Computed values

Formula; System; Functional; Remark; Result
bilayer of MoSSe (S-Mo-Se from the bottom) in AbA AbA stacking; sites labeled bottom to top, uppercase for anions and lowercase for cations; rev-vdW-DF2; not checked against measurements; potential step ΔV (upper minus lower vacuum) 1420.2 mV
antiparallel bilayer of WSe2 in AbA BaB stacking; sites labeled bottom to top, uppercase for anions and lowercase for cations; rev-vdW-DF2 in Quantum ESPRESSO on VASP's geometries; not checked against measurements; potential step ΔV (upper minus lower vacuum) 0.0 mV
5-layer stack of BN in Ab Bc Cb Bc Ca stacking; sites labeled bottom to top, uppercase for anions and lowercase for cations; HSE06-D3(BJ) on r2SCAN+rVV10 geometries; not checked against measurements; "potential step ΔV (upper minus lower vacuum) 228.4 mV; perpendicular 2D polarization P_⊥ (positive from bottom to top) 2.022 pC/m"
bilayer of GaSe-type Ga2SSe (Se-Ga-Ga-S from the bottom) on H-MoTe2 in AbA CbbC stacking; stacking listed bottom to top, anions in uppercase, layers strained to a common in-plane lattice constant; rev-vdW-DF2; not checked against measurements; "potential step ΔV (upper minus lower vacuum) -202.2 mV; rigid-layer shear mode frequency 12.0 1/cm; rigid-layer breathing mode frequency 23.8 1/cm"